First-principles data

crystal, case, method, remark, result
bilayer of GaSe-type GaInS2 (S-In-Ga-S from the bottom) on SnSe2 in AbC CbbC stacking, "bottom-up stacking notation, uppercase anions, strained into a commensurate 1×1 cell", optB86b-vdW, not checked against measurements, electrostatic potential step (vacuum above minus below) 301.0 mV
reactant complex of the gas-phase ligand exchange MoHCp(CO)3 + Zn(C2H5)2 → Mo(C2H5)Cp(CO)3 + ZnH(C2H5), spin singlet, r2SCAN-D4//ωB97X-D3(BJ), not checked against measurements, enthalpy at 298 K relative to the separated reactants -23.6 kJ/mol